Relaxed structures from a DFT study of Au on In's site in InAl3P4 (P-43m)

They can include metastable forms and reference structures, such as a clean host or a free molecule. Learned potentials proposed many of the starting structures, and made any amorphous part.

A periodic cell (Al18AuIn5P24, charge +2, net moment 2 μB), relaxed in HSE06:
48
Lattice="-5.5794 -5.5794 5.5794 -5.5794 5.5794 5.5794 -5.5794 0 -11.1589" pbc="T T T"
Al -8.415 0.073 -8.32
P -7.07 1.497 -6.998
Au -11.156 -5.566 -5.58
Al -8.365 -2.819 -5.633
In -5.609 -0.007 -5.564
Al -8.379 2.848 -5.521
P -9.72 -4.235 -4.136
P -12.607 -1.462 -4.129
P -7.076 -1.494 -4.135
P -9.704 1.465 -4.136
Al -11.201 -2.815 -2.792
Al -2.834 -0.063 -2.829
Al -8.373 -0.007 -2.802
Al -11.09 2.847 -2.814
Al -5.569 2.77 -2.777
P -7.032 -4.13 -1.464
P -9.692 -1.498 -1.492
P -4.173 -1.446 -1.462
P -7.039 1.437 -1.458
P -12.576 1.495 -1.509
P -15.287 -1.328 -1.448
P -9.698 4.141 -1.425
Al -8.369 -2.813 -0.002
In -11.126 0.001 -0.039
In -5.605 -0.001 0.031
Al -8.365 2.769 -0.004
P -1.453 -1.324 1.444
P -7.034 4.144 1.419
P -9.705 -4.132 1.459
P -7.039 -1.502 1.485
P -12.563 -1.442 1.454
P -9.692 1.44 1.453
P -4.161 1.495 1.501
Al -5.537 -2.82 2.79
Al -13.9 -0.062 2.823
Al -8.36 -0.009 2.793
Al -11.17 2.768 2.767
Al -5.644 2.846 2.803
P -7.028 -4.237 4.143
P -9.66 -1.494 4.124
P -4.127 -1.468 4.123
P -7.032 1.465 4.128
Al -8.354 2.849 5.512
Al -8.371 -2.814 5.628
In -11.122 -0.006 5.552
In -5.577 0.011 5.574
P -9.665 1.497 6.995
Al -8.321 0.07 8.313

A periodic cell (Al18AuIn5P24, charge +1, net moment 3 μB), relaxed in HSE06:
48
Lattice="-5.5794 -5.5794 5.5794 -5.5794 5.5794 5.5794 -5.5794 0 -11.1589" pbc="T T T"
Al -8.361 0.04 -8.374
P -7.048 1.475 -7.017
Al -8.37 -2.79 -5.619
In -5.583 0.001 -5.567
Al -8.377 2.809 -5.543
P -9.741 -4.153 -4.163
P -7.052 -1.473 -4.134
P -9.698 1.445 -4.126
Al -11.194 -2.791 -2.796
Al -8.364 -0.009 -2.791
Al -2.783 -0.026 -2.784
Al -11.116 2.808 -2.806
Al -5.572 2.779 -2.784
P -7.048 -4.13 -1.477
P -9.698 -1.481 -1.476
P -4.141 -1.453 -1.461
P -7.033 1.447 -1.453
P -12.599 1.478 -1.481
P -9.702 4.135 -1.447
Al -8.367 -2.804 -0.003
In -11.147 -0.003 -0.024
In -5.583 -0.001 0.015
Al -8.367 2.784 -0.004
P -1.423 -1.414 1.42
P -9.7 1.448 1.448
P -7.034 4.136 1.439
P -9.688 -4.13 1.469
P -7.034 -1.479 1.467
P -12.592 -1.45 1.454
P -4.137 1.48 1.477
Al -5.543 -2.791 2.789
Al -13.952 -0.027 2.777
Al -8.37 -0.011 2.783
Al -11.165 2.78 2.775
Al -5.622 2.809 2.8
P -9.683 -1.475 4.124
P -4.108 -1.441 4.107
P -7.04 1.447 4.119
P -6.996 -4.154 4.159
Al -8.359 2.808 5.539
Au -5.579 -5.573 5.579
Al -8.364 -2.789 5.614
In -11.15 -0.001 5.557
In -5.578 0.003 5.574
P -7.048 -1.438 7.047
P -9.691 1.474 7.013
Al -8.374 0.042 8.367
P -9.737 -1.411 9.736

A periodic cell (Al18AuIn5P24, net moment 2 μB), relaxed in HSE06:
48
Lattice="-5.5794 -5.5794 5.5794 -5.5794 5.5794 5.5794 -5.5794 0 -11.1589" pbc="T T T"
P -7.037 1.462 -7.025
Al -8.376 -2.813 -5.618
In -5.574 -0.004 -5.58
Al -8.367 2.831 -5.594
P -9.745 -4.194 -4.214
P -7.057 -1.467 -4.144
P -12.597 -1.45 -4.138
P -9.701 1.486 -4.14
Al -11.173 -2.833 -2.834
Al -5.593 -2.793 -2.804
Al -13.914 0.023 -2.82
Al -8.378 0.008 -2.808
Al -2.78 -0.017 -2.757
Al -11.16 2.857 -2.841
P -7.053 -4.131 -1.477
P -9.702 -1.485 -1.492
P -4.149 -1.459 -1.455
P -15.235 -1.357 -1.455
P -7.033 1.447 -1.454
P -12.583 1.482 -1.496
P -9.695 4.13 -1.462
Al -8.369 -2.795 -0.002
In -11.147 0 -0.035
In -5.584 -0.004 0.027
Al -8.366 2.789 -0.002
P -12.586 -1.455 1.447
P -1.491 -1.343 1.444
P -9.686 -4.133 1.472
P -7.032 -1.486 1.487
P -9.7 1.448 1.45
P -4.154 1.481 1.488
P -7.039 4.134 1.458
Al -11.146 -2.792 2.796
Al -5.566 -2.835 2.833
Al -13.957 -0.018 2.752
Al -8.358 0.007 2.801
Al -2.821 0.025 2.813
Al -5.574 2.856 2.832
P -9.683 -1.465 4.137
P -4.137 -1.452 4.131
P -7.037 1.489 4.133
P -7.001 -4.192 4.217
Al -8.364 -2.808 5.612
In -11.159 0 5.572
In -5.578 0.019 5.574
Al -8.365 2.835 5.59
Au -5.572 5.438 5.563
P -9.698 1.465 7.023

A periodic cell (Al18AuIn5P24, charge -1, net moment 1 μB), relaxed in HSE06:
48
Lattice="-5.5794 -5.5794 5.5794 -5.5794 5.5794 5.5794 -5.5794 0 -11.1589" pbc="T T T"
P -7.078 1.467 -7.037
Al -8.424 -2.873 -5.569
In -5.622 -0.011 -5.607
Al -8.414 2.853 -5.613
P -9.734 -4.252 -4.139
P -7.072 -1.48 -4.148
P -9.723 1.479 -4.147
Al -11.153 -2.865 -2.836
Al -5.602 -2.796 -2.798
Al -8.397 -0.001 -2.817
Al -2.813 -0.003 -2.813
Al -11.191 2.848 -2.836
Al -5.581 2.785 -2.8
P -9.722 -1.477 -1.483
P -4.146 -1.461 -1.471
P -7.047 1.439 -1.469
P -12.611 1.465 -1.488
P -9.71 4.116 -1.458
P -7.026 -4.138 -1.441
Al -8.381 -2.793 -0.008
In -11.171 -0.006 -0.026
In -5.588 -0.009 0.008
Al -8.379 2.778 -0.008
P -9.734 -4.139 1.426
P -1.459 -1.338 1.44
P -7.048 4.118 1.44
P -12.616 -1.458 1.453
P -7.036 -1.482 1.468
P -9.712 1.44 1.453
P -4.148 1.462 1.467
Al -5.605 -2.869 2.824
Al -13.948 -0.001 2.795
Al -8.361 -0.001 2.798
Al -2.828 -0.013 2.801
Al -5.566 2.846 2.813
P -7.033 -4.255 4.129
P -9.686 -1.48 4.127
P -4.149 -1.495 4.133
P -7.037 1.481 4.128
Al -8.337 -2.868 5.554
In -11.136 -0.011 5.587
In -5.59 -0.011 5.568
Al -8.345 2.853 5.595
Au -5.583 5.55 5.566
P -7.027 -1.493 7.009
P -9.681 1.468 7.02
Al -8.352 -0.015 8.339
P -9.718 -1.348 9.694

A periodic cell (Al18AuIn5P24, charge -2), relaxed in HSE06:
48
Lattice="-5.5794 -5.5794 5.5794 -5.5794 5.5794 5.5794 -5.5794 0 -11.1589" pbc="T T T"
P -7.051 1.444 -7.059
Al -8.427 -2.837 -5.556
In -5.593 -0.005 -5.612
Al -8.414 2.807 -5.638
P -9.763 -4.173 -4.173
P -7.045 -1.458 -4.142
P -9.719 1.457 -4.138
Al -11.145 -2.834 -2.84
Al -5.594 -2.785 -2.788
Al -8.389 -0.002 -2.808
Al -2.755 0.035 -2.76
Al -11.22 2.804 -2.831
P -7.048 -4.137 -1.457
P -9.724 -1.457 -1.462
P -4.111 -1.469 -1.468
P -12.639 1.445 -1.458
P -7.042 1.449 -1.467
P -9.714 4.109 -1.48
Al -8.38 -2.785 -0.006
In -11.19 -0.008 -0.008
In -5.565 -0.009 -0.013
Al -8.381 2.794 -0.009
P -9.715 -4.139 1.441
P -7.032 -1.455 1.444
P -4.12 1.445 1.442
P -12.645 -1.466 1.45
P -9.717 1.45 1.451
P -7.048 4.108 1.462
Al -2.763 -0.053 2.74
Al -14.004 0.034 2.743
Al -11.167 -2.786 2.771
Al -5.615 -2.835 2.823
Al -8.371 -0.004 2.791
Al -5.541 2.803 2.812
P -9.716 -1.459 4.125
P -4.129 -1.467 4.112
P -7.044 1.459 4.119
P -6.996 -4.173 4.157
P -4.178 4.15 4.155
Al -8.332 -2.836 5.539
In -11.168 -0.004 5.592
In -5.591 -0.026 5.568
Al -8.343 2.808 5.624
Au -5.582 5.561 5.564
P -7.051 -1.466 7.03
P -9.71 1.444 7.041
P -6.995 4.157 6.982
Al -8.416 -0.051 8.4

A periodic cell (Al18AuIn5P24, charge +4), relaxed in HSE06:
48
Lattice="-5.5794 -5.5794 5.5794 -5.5794 5.5794 5.5794 -5.5794 0 -11.1589" pbc="T T T"
P -7.055 1.487 -7.003
Al -8.331 -2.766 -5.667
Au -11.161 -5.53 -5.573
In -5.59 -0.005 -5.554
Al -8.352 2.806 -5.49
P -9.697 -4.212 -4.187
P -7.065 -1.482 -4.133
P -12.621 -1.434 -4.106
P -9.69 1.441 -4.126
Al -11.22 -2.796 -2.789
Al -2.84 -0.087 -2.819
Al -8.357 -0.026 -2.784
Al -13.912 0.088 -2.817
Al -11.051 2.838 -2.822
Al -5.564 2.757 -2.77
P -7.054 -4.128 -1.489
P -9.675 -1.517 -1.496
P -4.188 -1.445 -1.455
P -7.038 1.445 -1.452
P -12.564 1.517 -1.514
P -15.304 -1.352 -1.381
P -9.698 4.147 -1.426
In -11.12 -0.008 -0.064
Al -8.364 -2.827 -0.001
In -5.611 -0.005 0.048
Al -8.366 2.772 -0.009
P -12.541 -1.441 1.444
P -1.449 -1.362 1.387
P -9.687 1.45 1.45
P -7.041 4.152 1.417
P -9.683 -4.126 1.478
P -7.045 -1.513 1.486
P -4.173 1.52 1.515
Al -5.521 -2.801 2.782
Al -13.893 -0.094 2.81
Al -8.374 -0.034 2.774
Al -2.822 0.087 2.812
Al -11.177 2.757 2.759
Al -5.693 2.841 2.813
P -9.67 -1.489 4.119
P -4.114 -1.444 4.099
P -7.05 1.44 4.119
P -7.043 -4.213 4.19
In -11.137 -0.008 5.541
Al -8.384 2.803 5.486
In -5.576 0.01 5.573
Al -8.402 -2.766 5.664
P -9.685 1.483 7.002

A periodic cell (Al18AuIn5P24, charge +3, net moment 1 μB), relaxed in HSE06:
48
Lattice="-5.5794 -5.5794 5.5794 -5.5794 5.5794 5.5794 -5.5794 0 -11.1589" pbc="T T T"
P -7.05 1.481 -7.002
Al -8.339 -2.784 -5.664
In -5.583 -0.008 -5.552
Al -8.345 2.814 -5.508
P -9.719 -4.21 -4.204
P -7.069 -1.486 -4.138
P -12.604 -1.444 -4.125
P -9.692 1.457 -4.135
Al -11.214 -2.813 -2.804
Al -2.825 -0.085 -2.797
Al -8.361 -0.011 -2.796
Al -13.889 0.081 -2.845
Al -11.073 2.849 -2.833
Al -5.566 2.765 -2.772
P -7.062 -4.129 -1.494
P -9.684 -1.511 -1.504
P -4.189 -1.451 -1.454
P -12.564 1.509 -1.521
P -15.247 -1.33 -1.417
P -7.034 1.441 -1.449
P -9.698 4.143 -1.434
In -11.12 0.002 -0.059
Al -8.367 -2.817 -0.002
In -5.61 0 0.046
Al -8.366 2.77 -0.005
P -12.544 -1.445 1.444
P -1.492 -1.327 1.417
P -9.695 1.443 1.445
P -7.036 4.148 1.426
P -9.676 -4.13 1.485
P -7.043 -1.51 1.497
P -4.174 1.509 1.516
Al -5.527 -2.817 2.801
Al -13.91 -0.087 2.789
Al -8.372 -0.014 2.787
Al -2.845 0.082 2.838
Al -11.174 2.764 2.761
Al -5.664 2.849 2.823
P -9.671 -1.486 4.126
P -4.13 -1.45 4.118
P -7.045 1.458 4.128
P -7.031 -4.211 4.213
In -11.145 -0.005 5.541
Al -8.386 2.817 5.504
In -5.577 0.022 5.574
Au -5.577 5.541 5.575
Al -8.4 -2.779 5.659
P -9.686 1.482 7.002

A periodic cell (Al18AuIn5P24), relaxed in HSE06:
48
Lattice="-5.5794 -5.5794 5.5794 -5.5794 5.5794 5.5794 -5.5794 0 -11.1589" pbc="T T T"
P -7.096 1.501 -7.013
Al -8.409 -2.891 -5.583
In -5.64 -0.005 -5.595
Al -8.401 2.906 -5.579
P -12.576 -1.509 -4.158
P -9.694 -4.324 -4.109
P -7.085 -1.496 -4.148
P -9.718 1.511 -4.149
Al -13.86 0.032 -2.868
Al -2.848 -0.03 -2.857
Al -11.15 -2.886 -2.826
Al -5.594 -2.796 -2.799
Al -8.39 0.01 -2.824
Al -11.157 2.899 -2.835
P -9.702 -1.49 -1.501
P -4.157 -1.442 -1.469
P -15.254 -1.245 -1.481
P -7.042 1.438 -1.465
P -12.572 1.492 -1.505
P -6.999 -4.129 -1.426
P -9.703 4.132 -1.428
Al -8.368 -2.794 -0.002
In -11.135 0.002 -0.037
In -5.595 -0.001 0.029
Al -8.367 2.773 -0.003
P -9.738 -4.13 1.42
P -7.035 4.134 1.424
P -7.029 -1.493 1.493
P -12.575 -1.437 1.464
P -1.478 -1.237 1.472
P -9.693 1.441 1.464
P -4.163 1.493 1.497
Al -5.585 -2.889 2.823
Al -11.145 -2.797 2.793
Al -8.342 0.008 2.815
Al -5.578 2.899 2.825
Al -13.888 -0.031 2.853
Al -2.875 0.034 2.86
P -7.047 -4.326 4.111
P -9.653 -1.494 4.137
P -7.019 1.514 4.139
P -4.159 -1.509 4.153
Al -8.329 -2.886 5.574
In -11.097 -0.005 5.585
In -5.58 0.011 5.575
Al -8.332 2.905 5.576
Au -5.574 5.567 5.575
P -9.642 1.499 7.007

A periodic cell (Al18AuIn5P24, charge +2, net moment 2 μB), relaxed in DD-RSH-CAM:
48
Lattice="-5.5794 -5.5794 5.5794 -5.5794 5.5794 5.5794 -5.5794 0 -11.1589" pbc="T T T"
Al -8.414 0.074 -8.32
P -7.074 1.501 -6.998
Au -11.157 -5.565 -5.58
Al -8.366 -2.819 -5.634
In -5.61 -0.007 -5.565
Al -8.38 2.849 -5.519
P -9.713 -4.227 -4.129
P -12.61 -1.462 -4.126
P -7.079 -1.497 -4.133
P -9.702 1.465 -4.134
Al -11.202 -2.815 -2.793
Al -2.833 -0.063 -2.829
Al -8.373 -0.008 -2.802
Al -11.087 2.848 -2.814
Al -5.568 2.769 -2.776
P -7.035 -4.128 -1.465
P -9.689 -1.502 -1.495
P -4.173 -1.448 -1.466
P -15.281 -1.336 -1.455
P -7.041 1.438 -1.46
P -12.577 1.5 -1.513
P -9.695 4.139 -1.426
Al -8.369 -2.814 -0.002
In -11.127 0.001 -0.041
In -5.604 -0.001 0.032
Al -8.365 2.768 -0.004
P -7.038 4.143 1.419
P -9.703 -4.131 1.461
P -7.041 -1.504 1.488
P -12.563 -1.444 1.457
P -1.459 -1.332 1.451
P -9.69 1.441 1.455
P -4.16 1.499 1.505
Al -5.536 -2.821 2.79
Al -13.9 -0.063 2.822
Al -8.361 -0.01 2.793
Al -11.171 2.767 2.767
Al -5.647 2.847 2.804
P -7.036 -4.229 4.136
P -9.657 -1.497 4.122
P -4.123 -1.469 4.119
P -7.035 1.465 4.126
Al -8.353 2.85 5.511
Al -8.37 -2.814 5.629
In -11.121 -0.006 5.552
In -5.577 0.011 5.574
P -9.662 1.501 6.996
Al -8.321 0.071 8.314

A periodic cell (Al18AuIn5P24, charge +1, net moment 3 μB), relaxed in DD-RSH-CAM:
48
Lattice="-5.5794 -5.5794 5.5794 -5.5794 5.5794 5.5794 -5.5794 0 -11.1589" pbc="T T T"
Al -8.361 0.041 -8.373
P -7.051 1.478 -7.018
Al -8.37 -2.79 -5.62
In -5.583 0.001 -5.568
Al -8.377 2.809 -5.541
P -9.734 -4.147 -4.156
P -7.054 -1.475 -4.132
P -9.695 1.446 -4.124
Al -11.195 -2.79 -2.795
Al -8.364 -0.009 -2.79
Al -2.784 -0.026 -2.784
Al -11.114 2.808 -2.806
Al -5.572 2.779 -2.783
P -7.05 -4.128 -1.478
P -9.695 -1.484 -1.478
P -4.14 -1.455 -1.465
P -7.035 1.449 -1.455
P -12.6 1.482 -1.484
P -9.699 4.132 -1.449
Al -8.367 -2.804 -0.003
In -11.147 -0.003 -0.025
In -5.582 -0.002 0.015
Al -8.367 2.784 -0.003
P -1.43 -1.421 1.427
P -9.699 1.45 1.45
P -7.036 4.135 1.44
P -9.686 -4.128 1.471
P -12.593 -1.452 1.456
P -7.036 -1.481 1.469
P -4.135 1.483 1.48
Al -5.542 -2.79 2.789
Al -13.951 -0.027 2.777
Al -8.371 -0.011 2.783
Al -11.166 2.779 2.775
Al -5.624 2.81 2.8
P -9.681 -1.478 4.122
P -4.105 -1.443 4.104
P -7.043 1.448 4.118
P -7.003 -4.147 4.153
Al -8.359 2.808 5.538
Au -5.578 -5.573 5.579
Al -8.364 -2.789 5.614
In -11.149 -0.001 5.557
In -5.578 0.002 5.574
P -7.05 -1.438 7.049
P -9.689 1.476 7.014
Al -8.374 0.043 8.367
P -9.73 -1.418 9.729

A periodic cell (Al18AuIn5P24, net moment 2 μB), relaxed in DD-RSH-CAM:
48
Lattice="-5.5794 -5.5794 5.5794 -5.5794 5.5794 5.5794 -5.5794 0 -11.1589" pbc="T T T"
P -7.04 1.463 -7.025
Al -8.375 -2.812 -5.619
In -5.574 -0.005 -5.581
Al -8.368 2.832 -5.595
P -9.736 -4.186 -4.207
P -12.598 -1.451 -4.137
P -7.059 -1.469 -4.142
P -9.699 1.489 -4.138
Al -11.176 -2.832 -2.833
Al -5.593 -2.794 -2.805
Al -13.914 0.021 -2.82
Al -8.378 0.008 -2.808
Al -2.781 -0.018 -2.758
Al -11.161 2.857 -2.841
P -7.054 -4.129 -1.478
P -9.699 -1.488 -1.496
P -4.147 -1.463 -1.458
P -15.232 -1.359 -1.459
P -7.035 1.447 -1.455
P -12.585 1.483 -1.498
P -9.692 4.127 -1.465
Al -8.369 -2.795 -0.001
In -11.148 -0.002 -0.036
In -5.583 -0.005 0.027
Al -8.366 2.788 -0.002
P -12.588 -1.458 1.449
P -1.495 -1.347 1.448
P -9.685 -4.131 1.474
P -7.034 -1.488 1.489
P -9.699 1.449 1.451
P -4.152 1.482 1.491
P -7.041 4.131 1.46
Al -11.146 -2.792 2.797
Al -5.564 -2.834 2.831
Al -13.955 -0.02 2.753
Al -8.358 0.008 2.802
Al -2.82 0.024 2.813
Al -5.573 2.857 2.833
P -9.679 -1.468 4.134
P -4.135 -1.453 4.129
P -7.039 1.492 4.131
P -7.008 -4.185 4.209
Al -8.364 -2.807 5.614
In -11.159 -0.001 5.572
In -5.578 0.02 5.573
Al -8.365 2.835 5.591
Au -5.573 5.442 5.565
P -9.696 1.466 7.024

A periodic cell (Al18AuIn5P24, charge -1, net moment 1 μB), relaxed in DD-RSH-CAM:
48
Lattice="-5.5794 -5.5794 5.5794 -5.5794 5.5794 5.5794 -5.5794 0 -11.1589" pbc="T T T"
P -7.078 1.46 -7.034
Al -8.417 -2.866 -5.574
In -5.621 -0.014 -5.601
Al -8.406 2.851 -5.608
P -9.729 -4.242 -4.139
P -7.072 -1.482 -4.141
P -9.723 1.484 -4.144
Al -11.155 -2.864 -2.83
Al -5.599 -2.797 -2.795
Al -8.393 0.003 -2.818
Al -2.81 0.001 -2.815
Al -11.19 2.849 -2.829
Al -5.584 2.782 -2.802
P -9.712 -1.478 -1.488
P -4.143 -1.455 -1.477
P -7.048 1.441 -1.465
P -12.609 1.458 -1.488
P -9.709 4.119 -1.455
P -7.029 -4.135 -1.443
Al -8.38 -2.794 -0.006
In -11.165 -0.011 -0.029
In -5.592 -0.015 0.007
Al -8.38 2.78 -0.007
P -9.733 -4.137 1.428
P -1.462 -1.348 1.438
P -7.048 4.123 1.435
P -12.614 -1.451 1.456
P -7.045 -1.477 1.473
P -9.713 1.441 1.451
P -4.154 1.455 1.468
Al -5.604 -2.868 2.813
Al -13.949 0.002 2.798
Al -8.368 0.002 2.802
Al -2.829 -0.018 2.801
Al -5.569 2.847 2.808
P -7.034 -4.245 4.129
P -9.688 -1.486 4.123
P -4.153 -1.497 4.13
P -7.035 1.481 4.127
Al -8.343 -2.866 5.559
In -11.136 -0.011 5.579
In -5.587 -0.008 5.569
Al -8.352 2.849 5.589
Au -5.584 5.553 5.568
P -7.023 -1.493 7.007
P -9.679 1.46 7.017
Al -8.35 -0.022 8.339
P -9.717 -1.355 9.697

A periodic cell (Al18AuIn5P24, charge -2), relaxed in DD-RSH-CAM:
48
Lattice="-5.5794 -5.5794 5.5794 -5.5794 5.5794 5.5794 -5.5794 0 -11.1589" pbc="T T T"
P -7.052 1.445 -7.062
Al -8.425 -2.834 -5.555
In -5.592 -0.006 -5.613
Al -8.412 2.805 -5.639
P -9.757 -4.168 -4.168
P -7.045 -1.458 -4.139
P -9.717 1.46 -4.137
Al -11.144 -2.833 -2.839
Al -5.594 -2.785 -2.787
Al -8.389 -0.001 -2.808
Al -2.757 0.037 -2.762
Al -11.221 2.801 -2.829
P -7.048 -4.135 -1.457
P -9.721 -1.458 -1.464
P -4.107 -1.472 -1.471
P -12.642 1.445 -1.458
P -7.044 1.451 -1.468
P -9.711 4.105 -1.484
Al -8.38 -2.784 -0.006
In -11.19 -0.009 -0.007
In -5.564 -0.009 -0.015
Al -8.381 2.794 -0.009
P -9.715 -4.136 1.441
P -7.035 -1.454 1.445
P -4.117 1.445 1.442
P -12.648 -1.468 1.453
P -9.715 1.452 1.453
P -7.05 4.106 1.466
Al -2.765 -0.054 2.741
Al -14.002 0.036 2.745
Al -11.168 -2.785 2.771
Al -5.616 -2.833 2.821
Al -8.371 -0.003 2.791
Al -5.54 2.801 2.809
P -9.715 -1.46 4.122
P -4.127 -1.47 4.11
P -7.045 1.462 4.118
P -7.001 -4.167 4.152
P -4.174 4.144 4.15
Al -8.333 -2.834 5.538
In -11.168 -0.006 5.593
In -5.59 -0.025 5.568
Al -8.345 2.806 5.625
Au -5.583 5.561 5.565
P -7.051 -1.468 7.031
P -9.709 1.445 7.044
P -7 4.151 6.987
Al -8.415 -0.052 8.399

A periodic cell (Al18AuIn5P24, charge +4), relaxed in DD-RSH-CAM:
48
Lattice="-5.5794 -5.5794 5.5794 -5.5794 5.5794 5.5794 -5.5794 0 -11.1589" pbc="T T T"
P -7.06 1.492 -7.003
Al -8.334 -2.767 -5.668
Au -11.16 -5.53 -5.573
In -5.591 -0.004 -5.554
Al -8.353 2.809 -5.488
P -9.69 -4.203 -4.178
P -7.069 -1.486 -4.133
P -12.625 -1.434 -4.102
P -9.686 1.442 -4.123
Al -11.222 -2.797 -2.79
Al -2.839 -0.088 -2.817
Al -8.357 -0.029 -2.784
Al -13.913 0.089 -2.815
Al -11.048 2.84 -2.823
Al -5.562 2.757 -2.77
P -7.058 -4.126 -1.492
P -9.673 -1.521 -1.498
P -4.188 -1.448 -1.458
P -7.04 1.447 -1.455
P -12.565 1.524 -1.519
P -15.298 -1.361 -1.391
P -9.694 4.146 -1.426
In -11.121 -0.008 -0.066
Al -8.364 -2.828 -0.001
In -5.609 -0.005 0.05
Al -8.365 2.772 -0.009
P -12.541 -1.443 1.447
P -1.455 -1.37 1.396
P -7.045 4.151 1.417
P -9.68 -4.124 1.481
P -7.046 -1.517 1.488
P -9.683 1.453 1.453
P -4.172 1.526 1.521
Al -5.52 -2.802 2.784
Al -13.895 -0.095 2.809
Al -8.374 -0.038 2.774
Al -2.821 0.087 2.811
Al -11.179 2.757 2.759
Al -5.696 2.843 2.815
P -9.666 -1.494 4.118
P -4.111 -1.444 4.095
P -7.054 1.44 4.116
P -7.05 -4.205 4.182
In -11.136 -0.008 5.541
Al -8.383 2.804 5.484
In -5.576 0.008 5.573
Al -8.399 -2.767 5.665
P -9.681 1.487 7.003

A periodic cell (Al18AuIn5P24, charge +3, net moment 1 μB), relaxed in DD-RSH-CAM:
48
Lattice="-5.5794 -5.5794 5.5794 -5.5794 5.5794 5.5794 -5.5794 0 -11.1589" pbc="T T T"
P -7.055 1.486 -7.002
Al -8.341 -2.786 -5.665
In -5.584 -0.008 -5.552
Al -8.347 2.818 -5.507
P -9.712 -4.202 -4.194
P -7.073 -1.489 -4.138
P -12.607 -1.444 -4.123
P -9.689 1.459 -4.132
Al -11.216 -2.813 -2.804
Al -2.824 -0.086 -2.797
Al -8.362 -0.013 -2.796
Al -13.89 0.08 -2.845
Al -5.565 2.764 -2.77
Al -11.071 2.85 -2.834
P -7.065 -4.127 -1.497
P -9.681 -1.514 -1.507
P -4.189 -1.455 -1.458
P -7.036 1.442 -1.451
P -12.566 1.514 -1.526
P -15.242 -1.337 -1.427
P -9.694 4.141 -1.434
In -11.122 0.002 -0.06
Al -8.367 -2.817 -0.002
In -5.607 0 0.048
Al -8.366 2.769 -0.005
P -12.544 -1.448 1.447
P -1.497 -1.334 1.427
P -9.693 1.445 1.447
P -7.04 4.146 1.426
P -9.673 -4.128 1.488
P -7.045 -1.513 1.5
P -4.172 1.514 1.521
Al -5.525 -2.817 2.801
Al -13.91 -0.089 2.789
Al -8.372 -0.016 2.788
Al -2.844 0.081 2.838
Al -11.175 2.764 2.759
Al -5.666 2.85 2.824
P -9.666 -1.49 4.125
P -4.128 -1.451 4.116
P -7.048 1.46 4.126
P -7.037 -4.204 4.202
In -11.144 -0.006 5.541
Al -8.384 2.82 5.504
In -5.577 0.022 5.574
Au -5.577 5.543 5.576
Al -8.397 -2.781 5.66
P -9.682 1.486 7.002

A periodic cell (Al18AuIn5P24), relaxed in DD-RSH-CAM:
48
Lattice="-5.5794 -5.5794 5.5794 -5.5794 5.5794 5.5794 -5.5794 0 -11.1589" pbc="T T T"
P -7.099 1.503 -7.014
Al -8.409 -2.891 -5.584
In -5.641 -0.005 -5.596
Al -8.401 2.907 -5.578
P -12.577 -1.51 -4.156
P -9.69 -4.319 -4.105
P -7.087 -1.498 -4.145
P -9.716 1.513 -4.147
Al -13.859 0.032 -2.868
Al -2.849 -0.03 -2.858
Al -11.151 -2.885 -2.826
Al -5.594 -2.796 -2.799
Al -8.39 0.01 -2.824
Al -5.565 2.782 -2.787
Al -11.156 2.899 -2.835
P -9.699 -1.493 -1.504
P -4.155 -1.445 -1.473
P -15.249 -1.25 -1.487
P -7.043 1.439 -1.467
P -12.573 1.495 -1.507
P -7 -4.127 -1.426
P -9.699 4.129 -1.43
Al -8.369 -2.794 -0.002
In -11.135 0.001 -0.037
In -5.595 -0.001 0.03
Al -8.367 2.772 -0.002
P -9.737 -4.129 1.421
P -7.038 4.133 1.425
P -7.032 -1.495 1.495
P -12.577 -1.439 1.467
P -1.483 -1.241 1.477
P -9.692 1.442 1.466
P -4.161 1.496 1.499
Al -5.585 -2.888 2.823
Al -8.342 0.008 2.816
Al -5.579 2.899 2.825
Al -13.888 -0.03 2.854
Al -2.876 0.035 2.861
P -7.051 -4.321 4.107
P -9.65 -1.497 4.134
P -7.022 1.516 4.138
P -4.157 -1.511 4.15
Al -8.329 -2.886 5.575
In -11.096 -0.006 5.586
In -5.579 0.012 5.574
Al -8.332 2.905 5.576
Au -5.574 5.567 5.574
P -9.64 1.501 7.009

A periodic cell (Al18AuIn5P24, charge -1, net moment 1 μB), relaxed in HSE06 with forces of up to 0.11 eV/Å left:
48
Lattice="-5.5794 -5.5794 5.5794 -5.5794 5.5794 5.5794 -5.5794 0 -11.1589" pbc="T T T"
Al -8.303 -0.013 -8.397
P -9.678 -1.427 -7.051
P -7.043 1.468 -7.01
Al -8.425 -2.807 -5.574
In -5.582 0.004 -5.571
Al -8.434 2.821 -5.607
P -9.835 -4.118 -4.166
P -7.049 -1.456 -4.126
P -9.713 1.456 -4.117
P -12.515 4.157 -4.128
Al -11.188 -2.773 -2.788
Al -5.573 -2.772 -2.789
Al -8.371 0.01 -2.789
Al -2.692 0.035 -2.752
Al -11.194 2.777 -2.777
P -7.061 -4.12 -1.484
P -4.073 -1.454 -1.477
P -7.011 1.457 -1.464
P -9.715 4.121 -1.452
P -9.715 -1.44 -1.448
P -12.649 1.437 -1.435
Al -8.37 -2.78 -0.001
In -11.185 0.003 0.011
In -5.527 0.004 -0.028
Al -8.356 2.801 -0.012
P -7.011 -1.441 1.43
P -4.077 1.445 1.429
P -9.705 1.468 1.448
P -7.008 4.13 1.438
P -9.682 -4.129 1.471
P -12.649 -1.446 1.453
Al -14.031 0.027 2.742
Al -11.156 -2.768 2.775
Al -5.544 -2.77 2.774
Al -8.356 0.007 2.774
Al -5.533 2.783 2.768
P -9.686 -1.45 4.114
P -7.016 1.46 4.104
P -4.191 4.147 4.116
P -6.896 -4.104 4.156
Al -8.305 -2.801 5.556
In -11.146 0.023 5.555
In -5.576 -0.003 5.565
Al -8.287 2.832 5.595
Au -5.563 5.553 5.561
P -7.045 -1.423 7.034
P -9.681 1.481 6.996
Al -8.425 -0.009 8.378
